DFT results

## rhombohedral Mn₂Pd₄InSn [#166]
r2SCAN meta-GGA results
net moment: 1.11 μB/atom